Within PBE, Fe3PtNi [P4mm] is found to have a density of states within about 0.2 eV of the Fermi level of 0.832 states/eV per atom, a spin polarisation near the Fermi level of -39.87 % and a largest spin moment on one atom of 2.811 μB. Within GW (G0W0 from PBEsol), GeSiC2 [P3m1] (lattice fixed to that of SnSiC2) is found to have a calculated band gap of 2.32 eV.